orthorhombic CrAs2 in Cmc21, no. 36, (010) surface, 5.7-Å-thick slab by rSCAN => largest spin moment on one atom 3.278 μB
beta-Si3N4 in P63/m, no. 176, point defect Zn(Si), site fraction 1/12 by PBEsol+SOC (remark: doubtful) => net spin moment of the cell 0.288 μB, largest spin moment on one atom 0.105 μB, largest orbital moment on one atom, in size 0.001 μB
monoclinic Pd5In6 in C2/m, no. 12, point defect V(In)× (13-fold site), 33-atom supercell, Pd-rich conditions by r²SCAN => formation energy 0.3 eV
tetragonal ordered Cs1.5K0.5S in P-4m2, no. 115, point defect Ba(Cs) (site 2 of 3), site fraction 1/12 by GGA-PBEsol => calculated widest gap near the Fermi level 1.720 eV, calculated gap between filled and empty levels 0.000 eV
monoclinic Pd3Cu7 in C2/m, no. 12, (100) surface, 6.4-Å-thick slab by HSE (remark: doubtful) => work function 4.3 eV
triclinic La2Si2O7 in P1, no. 1, point defect N(O) (site 11 of 14), site fraction 1/28 by AM05 => calculated widest gap near the Fermi level 3.198 eV, calculated gap between filled and empty levels 0.569 eV
tetragonal CeSbTe in P4/nmm, no. 129, (001) surface, 9.0-Å-thick slab by GGA-PBEsol => mean distance to the nearest neighbour 3.146 Å, distance between the film's outermost nuclei 6.775 Å, shortest distance between two atoms 3.053 Å
CaMg2Al2N4 in Cm by MS2 => median energy of the optical transitions 7.141 eV